We ran r2SCAN+rVV10 on LiAuI2 (P4222) and found that its calculated E_g^dir is 1.70 eV.
When Bi2Pb2O4Te (I4_1/amd, no. 141) is calculated with r2SCAN+rVV10, the magnetization M is 0.00 μ_B/atom.